Simulation summary

Task: estimate the r²SCAN+rVV10 result for MeSO3H adsorbed on bare Mo(110) (adsorbed as the whole molecule, 0.89 per square nanometre) (remark: at best metastable, as a reacted form is lower in r2SCAN+rVV10).
Answer: shortest interfacial O-Mo bond, adsorbate O to substrate Mo 2.32 angstrom, largest Δr(O–H) upon adsorption 0.069 angstrom, largest Δr(S–O) upon adsorption -0.057 angstrom and largest Δr(S–C) upon adsorption -0.017 angstrom